Computed values

Q: What does DD-RSH-CAM give for substitutional lanthanum on the lithium site (La<sub>Li</sub>) in ferroelectric LiNbO<sub>3</sub> (remark: the carriers may be the host's own; a charge may not be stable)?
A: The emission width at 300 K (electron capture at charge +3) is 0.84 eV.

Task: estimate the transition-state theory on r2SCAN+rVV10 result for the reaction GeH4(g) → GeH3* + H* (dissociative adsorption; GeH3 goes to the Ge atom and H to the Si atom) at two neighbouring rebonded atoms at a step's foot (bare Si and bare Ge) on otherwise H-terminated Si(001)-(2×1) with rebonded SB steps (4.73 nm² cell) (remark: this method missed its lab check on barriers).
Answer: log10 of the rate constant of crossing the barrier in s⁻¹ (from the adsorbed state, 800 °C) 11.7 and log10 of the rate constant of crossing the barrier in s⁻¹ (from the adsorbed state, 1000 °C) 11.7

Q: What does HSE give for substitutional defect Pd_S in an unsupported 2H-MoS<sub>2</sub> sheet one monolayer thick (remark: a hybrid suits the metal reservoir poorly; not checked against measurements)?
A: The formation energy when neutral (from fcc Pd and α-S) is 2.38 eV.

Q: What does r2SCAN+rVV10 give for layered hexagonal (held flat) Al0.67Sc0.33N with Mg on 4.17% of the cation sites and O on 4.17% of the anion sites (stress-free, one quasi-random Al30Sc16Mg2N46O2 cell)?
A: The effective coordination number of Al is 4.5, the mean bond length of Al is 1.972 Å, the effective coordination number of Sc is 4.8, the mean bond length of Sc is 2.107 Å, the effective coordination number of Mg is 4.8 and the mean bond length of Mg is 2.098 Å.